Simulation summary

PBEsol gives TaNb2P3 (P3m1) an electronic density of states near the Fermi level (within about 0.4 eV) of 0.542 states/eV per atom.

PBE predicts that Cu2SSe (P3m1) (+2% equibiaxial strain in (0001), other strain components zero) has an electronic density of states near the Fermi level (within about 0.4 eV) of 0.349 states/eV per atom.

PBEsol gives Bi3Pt2Sb (P21) an electronic density of states near the Fermi level (within about 0.4 eV) of 0.326 states/eV per atom.

PBEsol gives PbSnGe2P2As2 (Cm) an electronic density of states near the Fermi level (within about 0.4 eV) of 0.335 states/eV per atom.

LAK predicts that Cd7Pd3 (Im-3m) (lattice parameters set to Pd3Ga7 values) has an electronic density of states near the Fermi level (within about 0.4 eV) of 0.305 states/eV per atom.

PBE gives ThCr2Si2-type Co2LaP2 (I4/mmm) (ISPIN = 1) an electronic density of states near the Fermi level (within about 0.4 eV) of 0.846 states/eV per atom and a ΔE vs. the FM-initialized calculation of 31.24 meV per Co atom.

PBEsol predicts that Ta3Si3C5 (Cm) ((001)-plane biaxial strain: +1%) has an electronic density of states near the Fermi level (within about 0.4 eV) of 0.200 states/eV per atom, an E(ε) − E(0) of 3.589 meV atom⁻¹ and a ⟨σ_∥⟩ (tension positive) of 5.384 GPa.

PBEsol predicts that AlTi2La3O9 (P-3m1) has an electronic density of states near the Fermi level (within about 0.4 eV) of 0.324 states/eV per atom, a spin polarization near E_F of 13.16 % and a largest atomic spin magnetic moment of 0.385 Bohr magnetons.

PBEsol gives VHf4Ta3Si8 (Pmm2) an electronic density of states near the Fermi level (within about 0.4 eV) of 0.515 states/eV per atom.

PBEsol predicts that CuCoTe4 (P21/c) ((001)-plane biaxial strain: +1.5%) has an electronic density of states near the Fermi level (within about 0.4 eV) of 0.426 states/eV per atom, an E(ε) − E(0) of 4.649 meV atom⁻¹ and a ⟨σ_∥⟩ (tension positive) of 2.401 GPa.

r²SCAN gives TiTaNbAl9 (Fmm2) (+3% shear strain between [001] and [010]) an electronic density of states near the Fermi level (within about 0.4 eV) of 0.252 states/eV per atom, an E(ε) − E(0) of 4.962 meV atom⁻¹ and a τ of 3.400 GPa.

vdW-DF-C09 predicts that Pt3Ti2Se10 (P-3m1) has an electronic density of states near the Fermi level (within about 0.4 eV) of 0.299 states/eV per atom.

r²SCAN gives BaScIr6Si4 (P6/mmm) (remark: doubtful) an electronic density of states near the Fermi level (within about 0.4 eV) of 0.317 states/eV per atom.

r²SCAN gives CuMg2 (Fddd) (+2% strain applied along the [010] axis) an electronic density of states near the Fermi level (within about 0.4 eV) of 0.321 states/eV per atom, an E(ε) − E(0) of 2.056 meV atom⁻¹ and a σ (uniaxial, tension positive) of 1.971 GPa.

WC gives MnCo2NiAl4 (Cmmm) (Cmmm order with 43% unlike pairs) an electronic density of states near the Fermi level (within about 0.4 eV) of 0.533 states/eV per atom, a spin polarization near E_F of -26.52 % and a largest atomic spin magnetic moment of 1.345 Bohr magnetons.

LDA predicts that TiTaN2 (Imm2) (Imm2 ordering, 75% unlike pairs) has an electronic density of states near the Fermi level (within about 0.4 eV) of 0.578 states/eV per atom.